[r2SCAN] Cu in bcc Mo (at the Σ7 (321)[1̄11] STGB), 1.08 solute atoms per nm² (remark: this method missed its lab check): ΔE_seg of the lowest-energy segregation site vs. the most stable bulk Mo site (negative = favourable) = -1.02 eV